Computed values

## decomposition of *RhCl(PF₃)₂ to *RhCl(PF₃) and *PF₃ on CO-modified Rh(111) (CO coverage 7.6 nm⁻²), slab cell with a surface area of 1.57 nm²
harmonic transition-state theory on r²SCAN+rVV10//rev-vdW-DF2 results
remark: the same calculation in rev-vdW-DF2 missed its lab check on clean surfaces' barriers; the barrier may be too high, as the path starts above the reactants' lowest state; an earlier saddle may be higher; the slab's lower magnetic state isn't used; may be too fast, as any rise to the separated fragments isn't counted
log10 of the forward rate constant in s⁻¹ (200 °C): 9.1
log10 of the forward rate constant in s⁻¹ (300 °C): 9.7
log10 of the forward rate constant in s⁻¹ (400 °C): 10.1
log10 of the reaction probability per collision from the gas (300 °C, if the layer doesn't block it): 0.0